NaCuS [P-6m2]
functional: SG4
G_VRH: 26.16 GPa
isotropic Young's modulus in the Voigt–Reuss–Hill (VRH) scheme: 67.23 GPa
c11: 149.0 GPa
c12: 72.40 GPa
c13: 14.20 GPa